The reaction [C6H6N]* + Hf(NMe2)4 → NMe2* + [C6H6N]Hf(NMe2)3* (Hf(NMe2)4 = tetrakis(dimethylamido)hafnium) at a full inhibitor layer of aniline (bound by aniline → C6H6N* + ½ H2; 3.9 per nm²), less one molecule per cell, on uncovered cubic TaN(100) in a distorted form (1.54 nm² periodic slab model) was studied in rev-vdW-DF2//r²SCAN+rVV10 (remark: not checked against measurements; from a constrained structure, not a true saddle; its electronic state is in doubt; the ideal slab's distortion is peculiar to this cell; the true top may be higher), where its apparent barrier (transition state vs. separated reactants) equals 2.02 eV and its transition-state energy relative to the adsorbed state equals 2.85 eV. The reaction RuCpEt(CO)2 → Ru(C5H5)(CO)2* + Et* (RuCpEt(CO)2 = dicarbonyl(cyclopentadienyl)(ethyl)ruthenium) at a full inhibitor layer of butanethiol (bound by BuSH → C4H9S* + ½ H2; 5.6 per nm²) on bare TiN(100) (1.78 nm² cell) was studied in rev-vdW-DF2//r²SCAN+rVV10 (remark: not checked against measurements; from a constrained structure, not a true saddle; the reference layer relaxed to a lower form), where its apparent barrier (transition state vs. separated reactants) equals 5.46 eV and its change in transition-state energy due to the inhibitor (inhibited − uninhibited, most favorable site on each) equals 5.52 eV. Within r²SCAN+rVV10, the reaction O-H* + Hf(MeCp)2Me(OMe) → O-Hf(MeCp)2Me* + MeOH (Hf(MeCp)2Me(OMe) = methoxo(methyl)bis(methylcyclopentadienyl)hafnium) at a full inhibitor layer of ethanol (bound by EtOH + OH* → C2H5O* + H2O; 5.9 per nm²) on amorphous HfO$_{2}$ with 6.7 OH/nm² (1.19 nm² periodic slab model) (remark: not checked against measurements; a surface atom is drawn up, over an unknown barrier; an unconfirmed saddle; one patch of a glass that a learned potential made) is found to have an apparent barrier (transition state vs. separated reactants) of 2.05 eV, a transition-state energy relative to the adsorbed state of 2.89 eV and a change in transition-state energy due to the inhibitor (inhibited − uninhibited, most favorable site on each) of 2.76 eV. Within optB88-vdW//r²SCAN+rVV10, the reaction O-H* + HfCl4 → O-HfCl3* + HCl on (3 OH + 1 H$_{2}$O) per 4 top Ga atoms on GaN(0001) (1.05 nm² periodic slab model) (remark: r2SCAN+rVV10 missed its lab check on barriers; a lower path may exist; other bonds change too; the polar slab has an unscreened field; the slab has a lower form) is found to have an apparent barrier (transition state vs. separated reactants) of -1.59 eV and a highest energy barrier from a minimum lying on the path itself of 0.42 eV. The reaction Ta(NtBu)(NMe2)3 → C10H26N4Ta* + H* (by C-H scission; Ta(NtBu)(NMe2)3 = (tert-butylimido)tris(dimethylamido)tantalum) at a full inhibitor layer of butanethiol (bound by BuSH → C4H9S* + ½ H2; 5.7 per nm²), less one molecule per cell, on pristine Ru(0001) (1.57 nm² periodic slab model) was studied in r²SCAN+rVV10 (remark: not checked against measurements; an unconfirmed saddle), where its apparent barrier (transition state vs. separated reactants) equals 1.50 eV, its transition-state energy relative to the adsorbed state equals 2.28 eV and its change in transition-state energy due to the inhibitor (inhibited − uninhibited, most favorable site on each) equals 5.09 eV. Within rev-vdW-DF2//r²SCAN+rVV10, the reaction Hf(NMe2)4 → C8H23HfN4* + H* (by C-H scission; Hf(NMe2)4 = tetrakis(dimethylamido)hafnium) at a full inhibitor layer of FC6H4NH2 (bound by FC6H4NH2 → C6H5NF* + ½ H2; 2.7 per nm²) on pristine W(110) (1.48 nm² periodic slab model) (remark: not checked against measurements; other bonds change too) is found to have an apparent barrier (transition state vs. separated reactants) of -1.28 eV and a change in transition-state energy due to the inhibitor (inhibited − uninhibited, most favorable site on each) of 1.76 eV. The reaction [C3H2N2]H* + Ru(EtCp)2 → [C3H2N2]Ru(EtCp)* + EtCpH (Ru(EtCp)2 = bis(ethylcyclopentadienyl)ruthenium) at a full inhibitor layer of imidazole (bound by imidazole → C3H3N2* + ½ H2; 6.1 per nm²), less one molecule per cell, on pristine Cu(111) (1.48 nm² periodic slab model) was studied in optB88-vdW//r²SCAN+rVV10 (remark: not checked against measurements; a higher saddle may lie on the way; a spectator ligand has slipped on or left its metal; an unconfirmed saddle), where its apparent barrier (transition state vs. separated reactants) equals 2.84 eV and its transition-state energy relative to the adsorbed state equals 3.71 eV. Within r²SCAN+rVV10, the reaction Ge-H* + Ru(tmm)(CO)3 → Ge-Ru(CO)3(tmm·H)* (Ru(tmm)(CO)3 = tricarbonyl(trimethylenemethane)ruthenium) at a full inhibitor layer of (dimethylamino)trimethylsilane (bound by SiMe3(NMe2) + H* → SiC3H9* + C2H7N; 3.3 per nm²) on Si$_{0.5}$Ge$_{0.5}$(100) with Si–Ge dimers each carrying OH on the Si and H on the Ge, the OH alternating sides along the row (1.22 nm² periodic slab model) (remark: not checked against measurements; a structure isn't fully relaxed; from a constrained structure, not a true saddle; one random arrangement of the alloy) is found to have an apparent barrier (transition state vs. separated reactants) of 4.13 eV, a transition-state energy relative to the adsorbed state of 4.61 eV and a change in transition-state energy due to the inhibitor (inhibited − uninhibited, most favorable site on each) of 3.08 eV. The reaction F* + Hf(MeCp)2Me(OMe) → OMe* + Hf(MeCp)2MeF (Hf(MeCp)2Me(OMe) = methoxo(methyl)bis(methylcyclopentadienyl)hafnium) on F-terminated amorphous SiO$_{2}$ (4.1 F nm⁻²) (1.45 nm² periodic slab model) was studied in ωB97M-V//r²SCAN+rVV10 (remark: r2SCAN+rVV10 missed its lab check on barriers; a higher saddle may lie on the way; an unconfirmed saddle; one patch of a glass that a learned potential made; the slab has a lower form), where its apparent barrier (transition state vs. separated reactants) equals -0.40 eV. Within r²SCAN+rVV10, the reaction O-H* + MoCl5 → O-MoCl4* + HCl at a full inhibitor layer of butanethiol (bound by BuSH + OH* → C4H9S* + H2O; 3.1 per nm²), less one molecule per cell, on amorphous Ta2O5 with 4.7 OH per nm² (1.27 nm² cell) (remark: not checked against measurements; from a constrained structure, not a true saddle; one patch of a glass that a learned potential made; the products lie above the transition state; the slab has a lower form) is found to have an apparent barrier (transition state vs. separated reactants) of -1.01 eV and a change in transition-state energy due to the inhibitor (inhibited − uninhibited, most favorable site on each) of 1.14 eV. Within HSE06-D3(BJ)//r²SCAN+rVV10, the reaction O-[C4H12NSi]* + MoO2(acac)2 → O-MoO(acac)2(O[C4H12NSi])* (MoO2(acac)2 = bis(acetylacetonato)dioxomolybdenum) at a full inhibitor layer of bis(dimethylamino)dimethylsilane (bound by SiMe2(NMe2)2 + H* → SiC4H12N* + C2H7N; 1.8 per nm²) on amorphous Al2O3 with 7.2 OH per nm² (1.11 nm² cell) (remark: not checked against measurements; one patch of a glass that a learned potential made; the slab has a lower form) is found to have an apparent barrier (transition state vs. separated reactants) of 2.10 eV and a ΔE$_{rxn}$ (separated reactants → adsorbed products) of -0.59 eV. Within HSE06-D3(BJ)//r²SCAN+rVV10, the reaction N-H* + Ru(tmm)(CO)3 → N-Ru(CO)3(tmm·H)* (Ru(tmm)(CO)3 = tricarbonyl(trimethylenemethane)ruthenium) at a full inhibitor layer of octylphosphonic acid (bound by OctPO3H2 + NH2* → PC8H18O3* + NH3; 4.3 per nm²), less one molecule per cell, on non-crystalline Si$_{3}$N$_{4}$ with 4.3 surface NH$_{2}$ and 4.3 surface NH per square nanometer (1.16 nm² periodic slab model) (remark: not checked against measurements; a lower path may exist; energies may be too low, as the slab itself rearranged; from a constrained structure, not a true saddle; its edge-sharing tetrahedra may be unusually reactive; one patch of a glass that a learned potential made; the reference layer relaxed to a lower form; the slab has a lower form) is found to have an apparent barrier (transition state vs. separated reactants) of 5.28 eV, a transition-state energy relative to the adsorbed state of 5.95 eV and a change in transition-state energy due to the inhibitor (inhibited − uninhibited, most favorable site on each) of 4.93 eV. The reaction HfCl4 → HfCl3* + Cl* at a full inhibitor layer of butanethiol (bound by BuSH + OH* → C4H9S* + H2O; 5.8 per nm²) on La$_{2}$O$_{3}$(0001) (hexagonal, hydroxylated, 10.0 OH/nm²) (1.20 nm² periodic slab model) was studied in rev-vdW-DF2//r²SCAN+rVV10 (remark: not checked against measurements; an unconfirmed saddle; the inhibitors move aside, over an unknown barrier; the slab has a lower form; the surface has many forms, and lower ones may exist), where its apparent barrier (transition state vs. separated reactants) equals 2.15 eV, its transition-state energy relative to the adsorbed state equals 2.46 eV and its change in transition-state energy due to the inhibitor (inhibited − uninhibited, most favorable site on each) equals 4.88 eV. Within optB88-vdW//r²SCAN+rVV10, the reaction C2H3O2* + H2O → AcOH + OH* at a full inhibitor layer of acetic acid (bound by AcOH → C2H3O2* + ½ H2; 7.2 per nm²) on pristine Pt(111) (1.67 nm² periodic slab model) (remark: r2SCAN+rVV10 missed its lab check on layers' densities and losses; a higher saddle may lie on the way) is found to have an apparent barrier (transition state vs. separated reactants) of 0.14 eV. The reaction Ru(EtCp)2 → C14H17Ru* + H* (by C-H scission; Ru(EtCp)2 = bis(ethylcyclopentadienyl)ruthenium) at a full inhibitor layer of butanethiol (bound by BuSH → C4H9S* + H*; 2.5 per nm²) on pristine TiC(100) (1.21 nm² periodic slab model) was studied in optB88-vdW//r²SCAN+rVV10 (remark: not checked against measurements; an unconfirmed saddle), where its apparent barrier (transition state vs. separated reactants) equals 1.22 eV, its transition-state energy relative to the adsorbed state equals 2.50 eV and its change in transition-state energy due to the inhibitor (inhibited − uninhibited, most favorable site on each) equals 0.57 eV. The reaction O-H* + HfCl4 → O-HfCl3* + HCl at a full inhibitor layer of butylphosphonic acid (bound by BuPO3H2 + OH* → PC4H10O3* + H2O; 1.4 per nm²), less one molecule per cell, on amorphous WO$_{3}$ with 4.1 OH/nm² (model of the native oxide on W) (1.46 nm² periodic slab model) was studied in rev-vdW-DF2//r²SCAN+rVV10 (remark: not checked against measurements; one patch of a glass that a learned potential made), where its apparent barrier (transition state vs. separated reactants) equals -0.39 eV, its transition-state energy relative to the adsorbed state equals 0.53 eV, its change in transition-state energy due to the inhibitor (inhibited − uninhibited, most favorable site on each) equals 0.22 eV, its ΔE$_{rxn}$ (separated reactants → adsorbed products) equals -0.75 eV and its ΔE, separated reactants → separated products equals -0.75 eV. Within ωB97M-V//r²SCAN+rVV10, the reaction MoO(OH)(acac)2* + H2 → MoHO(acac)2* + H2O on AlN(0001), with NH2 on three in four of the top Al atoms and NH3 on the rest, carrying the product of N-H* + MoO2(acac)2 → N-MoO(OH)(acac)2* (1.00 nm² periodic slab model) (remark: not checked against measurements; the polar slab has an unscreened field; the precursor's own reaction is doubtful; the reference surface relaxed to a lower form) is found to have an apparent barrier (transition state vs. separated reactants) of 1.84 eV, a ΔE$_{rxn}$ (separated reactants → adsorbed products) of -0.02 eV, a ΔE, separated reactants → separated products of 0.57 eV and an energy of desorption of the volatile product of 0.59 eV. Within r²SCAN+rVV10, the reaction Mo(CO)6 → Mo(CO)5* + CO* at a full inhibitor layer of butanethiol (bound by BuSH → C4H9S* + ½ H2; 5.9 per nm²) on pristine Mo(110) (1.54 nm² periodic slab model) (remark: not checked against measurements; a higher saddle may lie on the way; the inhibitors move aside, over an unknown barrier; the top is only an upper limit; the top may be a constrained point on the way into the layer) is found to have an apparent barrier (transition state vs. separated reactants) of 1.32 eV and a change in transition-state energy due to the inhibitor (inhibited − uninhibited, most favorable site on each) of 6.63 eV. The reaction O-H* + MoCl5 → O-MoCl4* + HCl on Si(100)-(2×1), with one OH and one H on each dimer, and every OH on the same side of the row (1.18 nm² cell) was studied in r²SCAN+rVV10 (remark: this method missed its lab check on barriers; other bonds change too), where its apparent barrier (transition state vs. separated reactants) equals -0.88 eV. Within rev-vdW-DF2//r²SCAN+rVV10, the reaction MoCl5 → MoCl4* + Cl* at a full inhibitor layer of (dimethylamino)trimethylsilane (bound by SiMe3(NMe2) + H* → SiC3H9* + C2H7N; 2.8 per nm²) on hydroxylated wz-ZnO(0001) slab with a bridging OH surface density of 5.6 nm⁻² (1.44 nm² periodic slab model) (remark: not checked against measurements; the polar slab has an unscreened field; the top may be a constrained point on the way into the layer) is found to have an apparent barrier (transition state vs. separated reactants) of 0.53 eV and a change in transition-state energy due to the inhibitor (inhibited − uninhibited, most favorable site on each) of 4.30 eV.